Calculated properties

| formula | space group | theory | mean atomic volume [A^3/atom] |
|---|---|---|---|
| intermetallic Ba$_{2}$Rh$_{2}$In | Immm | DFT-r2SCAN | 26.8 |
| Au2AgGa | P21/c | DFT-r2SCAN | 17.3 |